Si$_{2}$CN$_{4}$ in Aea2, Ag$_{C}$ / hybrid DFT (HSE06) / d$_{NN}$(Ag–N) at q = +1: 2.03 Å / displacement of Ag from the lattice site in charge state +1: 1.37 Å / d$_{NN}$(Ag–N) at q = 0: 1.99 Å / displacement of Ag from the lattice site in charge state 0: 1.21 Å / d$_{NN}$(Ag–N) at q = -1: 1.87 Å / displacement of Ag from the lattice site in charge state -1: 0.73 Å